According to r2SCAN+rVV10, a gain peak (mostly the C-C stretch of CH3 bonded to C) in the infrared difference spectrum (after less before, reacting groups only, field normal to the surface, 20 cm-1 line width) of the step O-H* + Mo(NtBu)2(NMe2)2 → O-Mo(NtBu)2(NMe2)* + HNMe2 on α-cristobalite SiO2(101) with 4.9 single silanols per nm² (1.6 nm² cell) (remark: such values missed their lab check in r2SCAN+rVV10; the product may have lower forms) has a harmonic wavenumber of 1231 cm-1. At the ωB97X-D3(BJ) level, the gas-phase protolysis Rh(EtCp)(chd) + PH3 → Rh(PH2)(chd) + EtCpH (EtCpH: 1-ethylcyclopentadiene, chd: 1,3-cyclohexadiene) shows a Rh-C distance (reacting bond in the first reactant) of 2.21 Å, a Rh-C Mayer bond order (reacting bond in the first reactant) of 1.84, a Hirshfeld charge on the Rh in the first reactant of 0.33 e, a H-P distance (reacting bond in the second reactant) of 1.42 Å and a H-P Mayer bond order (reacting bond in the second reactant) of 0.98. At the r2SCAN-D4//ωB97X-D3(BJ) level, the gas-phase dissociative ionization e⁻ + Mo(NtBu)2(NMe2) → Mo(NtBu)2 + NMe2⁺ (rearranged) + 2 e⁻ (remark: not checked against measurements; a ground state's spin is unsure) shows a thermochemical threshold energy at 0 K of 9.49 eV. At the r2SCAN with semicore states level, an O atom (bonded to 4 Zn at 1.93 to 2.03 Å) in amorphous In-Zn-O with In:Zn = 1:3 (defect-free, melt-quenched sample 7) (remark: such values missed their lab check; a learned potential made the glass) shows a quadrupole coupling C_Q of ¹⁷O of -2.07 MHz. At the r2SCAN+rVV10//rev-vdW-DF2 level, SiN(CH₃)₂* dissociation into N(CH₃)₂* and Si* on the Si/Ti-terminated Ti₅Si₃(0001) surface (remark: not checked against measurements; run without spin, with rev-vdW-DF2's change with spin added; the program warned about an electronic state) shows a reaction energy (each species adsorbed separately) of -0.40 eV. According to B3LYP-D4/C-PCM, the fifth transition state in the aqueous cleavage of the Si-N bond of Si(NH2)2(OH)-NHSiH3 (a cluster model of silicon nitride) by HF with acetic acid (3 further explicit waters, etchant at 1 mol/L, its parts already together, associative path; at this point: 2 H transfers) has a Si-N distance (bond to the leaving group) of 1.856 Å and a magnitude of the imaginary frequency of 832 cm-1. According to rev-vdW-DF2, the band of the O-H stretch of hydrogen-bonded OH bonded to Ga and In (one mode per cell) at the reacting site before the step O-SiH3* + H2O → O-SiH2(OH)* + H2 (earlier: SiH3(NiPr2) binds at O-H and loses NiPr2 as HNiPr2) on amorphous InGaZnO₄ surface with 6.9 OH groups per nm² (cell area 1.2 nm²) (remark: one small patch, and a learned potential made the glass) has a mean length of the stretching bonds of 0.996 Å. At the PW6B95-D3(BJ)//ωB97X-D3(BJ) level, the gas-phase silylation Cu(iPr-amd) + SiHCl3 → Cu(SiCl3) + HiPr-amd (HiPr-amd: N,N'-diisopropylacetamidine, iPr-amd: N,N'-diisopropylacetamidinate) (remark: not checked against measurements; the saddle lies below the separated products) shows an activation enthalpy at 298 K (from separated reactants, singlet path) of -42.3 kJ/mol. According to HSE06-D3(BJ)//r2SCAN+rVV10 with a ωB97M-V cluster correction, the etch step (*N)SiF3 + HF(g) → *NH + SiF4(g) (HF breaking the last Si-N back bond, with a neighbouring group of the surface as the proton's relay; once the site has reacted with 2 HF; the site also has a dative bond to *NH2) on NH₂/NH-terminated a-Si₃N₄ (4.3 NH₂ nm⁻², 4.3 NH nm⁻²) (reacting Si initially bonded to three F (1.61, 1.61, 1.63 Å) and two N (1.73, 2.15 Å), breaking the 1.73 Å bond, cell area 1.16 nm²) (remark: not checked against measurements; its edge-sharing tetrahedra may be unusually reactive; one patch of a glass that a learned potential made; one site of one small amorphous model; the surface is metastable, as it has a lower form) has a reaction energy (from the separated reactants to the separated products) of -0.39 eV, a reaction energy (from the separated reactants to the adsorbed products, before desorption) of -1.09 eV and a desorption energy of the gaseous product of 0.70 eV. According to HSE06, the point defect Na_{Zn} in tetragonal SnZn₂O₄ (P4₁22, #91) (site 4a, first coordination shell 6 × O, average site–O distance 2.12 Å) (remark: a lower state may be missing; a charge may not be stable; not checked against measurements) has an emission width at 300 K (electron capture at charge 0) of 0.65 eV. At the r²SCAN level, an H atom (of a hydroxyl; nearest O at 0.976 and 1.90 Å; its O has Zn at 1.97 Å (which has 4 O), Zn at 2.19 Å (5 O)) at interstitial H (charge -1; as a hydroxyl; nearest metals Zn at 2.4 Å, Zn at 2.5 Å, Zn at 2.5 Å, Zn at 2.5 Å and In at 3.1 Å) in amorphous In-Zn oxide (In:Zn = 1:2) (remark: such values missed their lab check, which had only other elements; a learned potential made the glass; it may ionize in a larger cell; metals trap two of the electrons, and in HSE06 such forms are almost never as stable as charge +1; includes a lasting rearrangement of the glass) shows a quadrupole coupling C_Q of ²H of 0.260 MHz and a field-gradient asymmetry η of 0.07. According to r2SCAN-D4/SMD//B3LYP-D4, the breaking of the Sc-O bond in a cluster model of Sc₂O₃, ScCl₂(H₂O)-OSc(OH)₂(H₂O), by aqueous H₂O₂ along a pathway that preserves the latter's O-O bond (3 addl. explicit H2O, 1 M etchant, alt. path (not lowest found), ligand association at the metal first) (remark: this method missed its lab check; the metal has fewer neighbors than in many solids, so may react far more easily than its film; the metal may hold too few waters; ωB97M-V's barriers on metals are below measured ones; forms with a further bridge, which can be much lower, were left out) has a Gibbs energy barrier at 25 °C (largest rise from the reactants or any minimum reached first) of 41.6 kJ/mol. According to PBEsol, the band of the rock of CH3 bonded to C (the 2nd highest in wavenumber of 5 such; 4 modes per cell) at the reacting site after the step Si-H* + Mo(NtBu)2(NMe2)2 → Si-Mo(NtBu)2(NMe2)* + HNMe2 on Si(100)-(2×1):H with one H bonded to each Si of every dimer (cell area 1.2 nm²) (remark: the product may have lower forms) has a harmonic wavenumber (intensity-weighted mean) of 995 cm-1. At the r2SCAN+rVV10 level, the reaction La-O + HCl → La-Cl + H-O of one molecule with one La-O bond in La₂O₃ (amorphous) (at one 2.82 Å bond picked as typical, with the attacked La bonded to 6 O, and the leaving O to 5 La at angles of 81°, 85°, 93° and 175° to the bond) (remark: this method missed its lab check on reaction energies; a learned potential made the glass; other bonds change too; the search is unsure in glasses with a metal; the molecule falls apart with no barrier; the attacked bond doesn't fully break) shows a reaction energy (from the free gas and the empty glass, negative if favourable) of -1.82 eV. At the r²SCAN level, interstitial hydrogen near the SiO₂-on-Si₀.₅Ge₀.₅(001) interface, Si₀.₅Ge₀.₅ strained to Si (depth of 5.4 Å in amorphous SiO₂ from interface 1, 1 O neighbor(s) in charge state +1, 1 Si neighbor(s) in charge state -1) (remark: one site in one model; its depth differs with its charge; the same calculation in HSE06 missed its lab check) shows a transition level above valence band of Si0.5Ge0.5 (+1/-1) of 0.14 eV. According to r2SCAN+rVV10, the reaction B-O + H2 → B-H + H-O of one molecule with one B-O bond in borosilicate glass with four B to 15 Si (modelled as Si30B8O72) (at one 1.37 Å bond picked as typical, with the attacked B bonded to 3 O, and the leaving O to 1 B and 1 Si at an angle of 118° to the bond, in the product) (remark: the glass is a bond-switching model; the attacked bond doesn't fully break) has a Bader charge of the attacked B of 2.27 e, a Bader charge of the leaving O of -1.51 e, a Bader charge of the molecule's attacking H of -0.64 e and a Bader charge of the transferred H of 0.70 e.